When a silicon-for-aluminum substitution in CuPt-ordered GaAlAs2 (R3m) (1/7 substitution) is calculated with DFT (r2SCAN) (remark: doubtful: it includes the strain energy of another functional's geometry), the substitutional energy is 2.3 eV.